We ran r2SCAN+rVV10 on cubic potassium lead sulfide (K2Pb2S3) (I2_13) and found that its m_e* is 0.36 mₑ.